Calculations on gaseous NbF2⁺ (triplet, cation of: niobium difluoride) with ωB97X-D3(BJ) yield a harmonic vibrational frequency of mode 1 of 3 (ascending order) of 126 cm-1, a harmonic vibrational frequency of mode 2 of 3 (ascending order) of 759 cm-1 and a harmonic vibrational frequency of mode 3 of 3 (ascending order) of 770 cm-1.

With LDA on r2SCAN geometries, we obtain for 1/2[1-10](111) slip in PbSe (Fm-3m, #225) (remark: not checked against measurements; the crystal is soft or unstable, so it depends on the cell's height) an unstable stacking-fault energy, relaxed only along the normal of 657 mJ/m².